Calculated properties

rev-vdW-DF2 run on bare Cu(100), ordered monolayer of the thiol C10H5F17S (R-SH → RS* + ½ H2, R = 1H,1H,2H,2H-perfluorodecyl), 2.63 molecules per nm², 1 per cell (remark: not checked against measurements) finished: work function Φ of the uncoated substrate = 4.81 eV
PBE0-D3(BJ) run on gas-phase reaction SnH3(NH2) → SnH2 + NH3 (remark: not checked against measurements) finished: Δ‡H at 298 K (one step) = 193.7 kJ/mol, entropy of activation at 298 K and 1 bar (one step) = 4 J/(mol K)
LAK run on H interstitial in a Pt(111)/monoclinic HfO2(010)/Pt(111) stack, in the electrode, 3.8 Å from interface 1, 9.4×10¹³ cm⁻² (remark: one site in one model; only metastable here; run without spin) finished: atoms-in-molecules (AIM) net charge on the hydrogen atom = -0.07 e
r2SCAN-D4//PBE0-D3(BJ) run on the gas-phase reaction GaH2(iBu) → GaH3 + Me2C=CH2 (remark: not checked against measurements) finished: ΔH(298 K) of reaction = 93.9 kJ/mol
DFT (r2SCAN) run on amorphous InGaZnO4 of low density (5.24 g/cm³), O atom (bonded to 1 In, 1 Ga and 1 Zn; to 2 In, 1 Ga and 1 Zn without the defect; 3.65 Å from the defect) at an O vacancy holding two H (charge 0; as two H on metals; the missing O was bonded to 2 Ga and 1 Zn; nearest metals Ga at 1.9 Å, Zn at 2.1 Å, Ga at 2.2 Å, In at 3.4 Å and Ga at 3.7 Å) (remark: such values missed their lab check; a learned potential made the glass) finished: C_Q(¹⁷O) = 3.51 MHz, electric field gradient asymmetry parameter = 0.23
r2SCAN+rVV10 run on free-standing (01-11) film of 6 cation layers cut from hexagonal (P-3m1) La2O3, Miller indices referred to a 3.9 × 3.9 × 6.1 Å cell, 2×1 surface cell, 5 H2O adsorbed per 55 Å² cell on each surface (remark: not checked against measurements) finished: average bond length of 4-fold coordinated surface O = 2.40 angstrom, mean Bader charge qB of μ_4-O at the surface = -1.36 e, average bond length of 5-fold coordinated surface O = 2.60 angstrom, mean Bader charge qB of μ_5-O at the surface = -1.38 e, mean surface M–(μ_1-OH) distance = 2.60 angstrom, average q_Bader of surface OH bound to 1 cation = -0.74 e
RPBE//rev-vdW-DF2 run on Si2Cl6* dissociation to 2 SiCl3* on the Si termination of Mo3Si(110) (remark: not checked against measurements) finished: surface reaction energy ΔE, each adsorbate in its own cell = -2.04 eV
PBEsol ΔSCF on HSE06 geometries run on amorphous Al2O3 on amorphous InGaZnO4, Al atom (bonded to 4 O at 1.75 to 1.80 Å; 3.2 Å from the defect's centre; 0.4 Å into the amorphous Al2O3 from the interface) at interstitial H (charge +1; 2.2 Å into the amorphous InGaZnO4 from the interface) in a stack (remark: atoms' shifts narrowly missed their lab check; one small model of the interface; includes a wider rearrangement of the stack; the frozen core made Al's shifts 12% off in test molecules) finished: Al 2p core-level shift relative to the same atom in the defect-free structure = 0.51 eV, Al 2p ΔBE, initial-state part (with defect minus without, same atom) = 0.51 eV, final-state (screening) contribution to the Al 2p binding energy shift relative to the same atom in the defect-free structure = 0.00 eV
PBE0-D3(BJ) run on gas-phase reaction SiH3I → SiH2 + HI (remark: not checked against measurements; the saddle lies below the separated products) finished: Δ‡H at 298 K (one step) = 280.9 kJ/mol, entropy of activation at 298 K and 1 bar (one step) = 29 J/(mol K)
r2SCAN+rVV10 with HSE06 band edges run on 2H-WS2 in P63/mmc, Al on W's site (remark: a charge may not be stable; this method missed its lab check) finished: E(2-/3-) - E_VBM = 1.57 eV, E_CBM - E(2-/3-) = 0.01 eV
HSE06//r2SCAN+rVV10 run on (10-10) surface of wurtzite ZnO with 8.9 HBr per nm² adsorbed on the bare surface, removal of one surface atom as ZnBr2(g), 1.34 nm² surface cell (remark: not checked against measurements; a rebuilt layer, which a real surface needn't reach; an upper bound) finished: E_removal (easiest site found, any ligands from the surface) = 1.61 eV
ωB97X-D3(BJ) run on the gas-phase abstraction Ru(dmpd)2 + H → Ru(CH3C(CH2)CHC(CH2)CH2)(dmpd) + H2, dmpd: 2,4-dimethylpentadienyl finished: reaction entropy change ΔS at 298 K and a pressure of 1 bar = 33.7 J/(mol K), ΔZPE of reaction = -9.9 kJ/mol
DFT (r2SCAN) run on non-crystalline Ga-Zn oxide of metal composition Ga:Zn = 2:1, O atom (neighbours Ga at 1.83 Å (which has 4 O), Ga at 1.86 Å (3 O), Zn at 2.07 Å (4 O); 2.73 Å from the defect) at an O vacancy (charge +1; the missing O was bonded to 3 Ga; nearest metals Ga at 1.6 Å, Ga at 1.9 Å, Ga at 2.2 Å, Zn at 3.4 Å and Ga at 3.5 Å) (remark: a learned potential made the glass; this form is never the stable one in HSE06) finished: l = 0 component of the spin population in the atom's PAW augmentation sphere = 0.004 electrons, p-orbital spin population in the atom's PAW sphere = 0.055 electrons
rev-vdW-DF2 run on hydroxylated (-111) surface of monoclinic HfO2 with 2.3 terminal OH/nm² and 2.3 bridging OH/nm², band of the Hf-Cl stretch of Cl bonded to Hf (mixed with the skeletal bend at Hf bonded to three Cl and three O; skeletal bend at Hf bonded to Cl and six O; one mode per cell) at the reacting site before the step O-HfCl3* + H2O → O-HfCl2(OH)* + HCl (earlier: HfCl4 binds at O-H and loses Cl as HCl), cell area 1.3 nm² finished: mean bond length ⟨r⟩ of the stretching bonds = 2.356 angstrom
ωB97M(2)//PBE0-D3(BJ) run on gas-phase reaction IrHF4 → IrF3 + HF (remark: not checked against measurements; spin-orbit coupling is treated only roughly; a ground state's spin is unsure) finished: Δ‡H at 298 K (one step) = 64.8 kJ/mol
DFT-PBEsol run on Si solute atom at the Σ9 (114) symmetric tilt grain boundary about the [1-10] axis in body-centred cubic Mo, areal solute density 1/0.84 nm⁻² (remark: the same calculation in r2SCAN missed its lab check) finished: ΔE_seg for the most stable segregation site, bulk Mo substitutional reference (negative = attractive) = -1.20 eV
DFT-PBEsol run on Al3Zr in I4/mmm, W on Al's site, the 4e Al site, D023 structure (remark: not checked against measurements) finished: ΔEf relative to the most stable W site (Al-rich limit set by E_f = 0 for a native defect) = 2.37 eV, ΔEf relative to the most stable W site (Zr-rich limit set by E_f = 0 for a native defect) = 0.00 eV, formation energy above that of the most favorable W site, for chemical potentials at the middle of their allowed range = 0.63 eV
r2SCAN+rVV10 run on bare W(110), inhibitor layer of trimethylamine (bound by NMe3 → C3H8N* + ½ H2), 1.48 nm² cell, 0.7 molecules per nm² finished: work function = 4.12 eV
transition-state theory on rev-vdW-DF2//r2SCAN+rVV10 run on OH- and NH-terminated β-Si3N4(0001) (6.0 OH/nm², 6.0 NH/nm²), MoO2Cl2 adsorbed on a full inhibitor layer of bis(dimethylamino)dimethylsilane (bound by SiMe2(NMe2)2 + H* → SiC4H12N* + C2H7N; 2.0 per nm²), less one molecule per cell,, 1.50 nm² slab cell, gas phase at 10 Pa (remark: not checked against measurements; the slab has a lower form; with estimated vibrations) finished: log10 of the fractional coverage of physisorbed or chemisorbed intact molecules in equilibrium with the gas at 400 °C, not counting reactions = -7.3
CCSD(T)//PBE0-D3(BJ) run on the gas-phase reaction ZnMe(OiPr) → ZnMe + OiPr (remark: not checked against measurements) finished: bond-breaking enthalpy at 298 K = 393.5 kJ/mol
PBEsol (partly with r2SCAN force constants) + T-matrix run on c-boron nitride, Ru at the B position, net charge +1 e (remark: not checked against measurements; the defect's scattering is probably a little low; a weak resonance can come from the cell's size; from a small supercell, whose images affect the defect strongly) finished: frequency of resonant phonon scattering = 4.8 THz
LAK on r2SCAN geometries run on amorphous oxide with a metal composition of In:Ga:Zn = 1:2:1, O atom (bonded to 1 In and 2 Ga; 3.18 Å from the defect) at an O vacancy holding one H (charge -1; as H on metal; the missing O was bonded to 3 Ga; nearest metals Ga at 1.4 Å, Zn at 2.0 Å, Ga at 2.3 Å, Zn at 3.0 Å and Ga at 3.2 Å) (remark: such values missed their lab check; a learned potential made the glass; metals trap two of the electrons, and in HSE06 such forms are almost never as stable as charge +1) finished: C_Q(¹⁷O) = 3.26 MHz
CCSD(T)//PBE0-D3(BJ) run on gas-phase reaction SiHF3 → SiHF2 + F finished: bond-breaking enthalpy at 298 K = 684.8 kJ/mol
hybrid DFT (HSE06) run on α-quartz silicon dioxide in No. 154, Ga at the Si position complexed with the H interstitial, M_tot = 0 μ_B at q = 0, M_tot = 1 μ_B at q = -1 (remark: it has rearranged away from the named sites; one charge is never the lowest (negative U); such energies were too low in their lab check) finished: vertical defect-to-conduction-band transition energy, initial charge -1 = 3.28 eV, photon energy of vertical emission on hole capture at charge -1, if radiative = 4.54 eV
rev-vdW-DF2//r2SCAN+rVV10 run on bare TiN(100), reaction MoF6 → MoF5* + F* at a full inhibitor layer of acetic acid (bound by AcOH → C2H3O2* + ½ H2; 5.6 per nm²), 1.78 nm² cell (remark: not checked against measurements; from a constrained structure, not a true saddle; the inhibitors move aside, over an unknown barrier; the top may be a constrained point on the way into the layer) finished: ΔE‡ relative to the separated reactants = 0.23 eV, transition-state energy difference between the inhibited and uninhibited surfaces (inhibited − uninhibited, each at its best site) = 3.85 eV
PBE0-D3(BJ)//ωB97X-D3(BJ) run on EI fragmentation SnCl2(NH3) + e⁻ → [NH3]⁺ + SnCl2 + 2e⁻ (gas phase) (remark: not checked against measurements) finished: thermodynamic threshold energy at 0 K = 10.94 eV
r2SCAN+rVV10 run on perovskite SrTiO3 with 1 Hf for Ti in 4 formula units, (111) film clamped to the lattice of SrRuO3, space group P1, pseudocubic axes a ≤ b ≤ c (remark: not checked against measurements; for one orientation of the dopants) finished: lattice parameter a = 3.915 angstrom, b-axis lattice constant = 3.919 angstrom, unit-cell edge length c = 3.956 angstrom, V/f.u. = 60.69 Å³, mean bridging-anion bond angle between neighbouring octahedra = 167.8 °, largest cell-angle deviation Δθ_max from 90° = 0.8 °
DFT (r2SCAN) run on an extra Sb atom in hydrogenated amorphous silicon nitride (SiN:H) with 20% H, charge +1, Fermi level at mid-gap, mean over cells' lowest sites (remark: not checked against measurements; the glass is a bond-switching model; the guest binds to a flaw of the glass in some cells) finished: formation energy with μ_Sb = E(bulk Sb) = 2.53 eV, solution energy (atomic Sb reference) = -0.01 eV
r2SCAN+rVV10//rev-vdW-DF2 run on Pt(CH3)* → Pt* + CH3* on the Si-terminated PtSi(011) surface (b < a < c) (remark: this method puts whole depositions too far uphill) finished: surface reaction energy ΔE, each adsorbate in its own cell = -0.62 eV
hybrid DFT (HSE06) run on HZO in No. 7, N interstitial, polar orthorhombic phase, Hf and Zr in alternate (001) planes, charge +2, spin 1/2, about C1 symmetry, nucleus: Hf with 7 O at 2.07 to 2.30 Å, 3.09 Å from the atom with the most spin finished: integrated spin magnetization in the atom's Voronoi volume = 0.010 electrons, local s-channel spin population (PAW-sphere projection) = 0.001 electrons, p-orbital spin population in the atom's PAW sphere = 0.002 electrons, atomic d spin population ρd (PAW sphere) = 0.007 electrons
HISS run on O vacancy close to the GaN(1-100)/SiO2 interface, within a-SiO2, 5.4 Å beyond interface 2, first shell of 2 Si (remark: one site in one model; the same calculation in HSE06 missed its lab check) finished: U_eff = E(q+1) + E(q−1) − 2E(q) at q = +1 = -0.64 eV
PBEsol ΔSCF on r2SCAN+rVV10 geometries run on Cl/Si(111) (1 ML, one Cl on each top Si), surface Cl atom (bonded to In of the adsorbate; 2.9 Å above the adsorbate-free surface's top heavy atom) beside reacted InMe3 (split into C2H6ClIn (with Cl from the slab, with no bond to the surface) and CH3 (on Si)), at a coverage of 0.87/nm² (remark: its lab check passed, but had no case like this; other products may be lower) finished: EB(Cl 2p3/2) (adsorbate-free surface E_vac = 0, calibrated to one experimental line) = 203.12 eV